monoclinic CuBa4O5 in P21/m by r2SCAN meta-GGA → largest atomic moment 0.47 μB, magnetisation 0.00 T, lead of parallel spins over the best other order -72 meV per magnetic atom
TaVO4 in Pnc2 by r2SCAN+rVV10 (remark: the magnetic order is undecided) → largest atomic moment 1.54 μB, magnetisation 0.36 T, lead of parallel spins over the best other order 0.0 meV per magnetic atom